Calculated properties

## scandium nickel boride (ScNiB2) in Cmcm, interstitial H atom (H(i))
r²SCAN results
interstitial hydrogen binding energy: -0.42 eV
lattice volume expansion due to a single hydrogen interstitial: 1.6 Å³
net cell magnetic moment change ΔM for one added H atom: 0.00 μ_B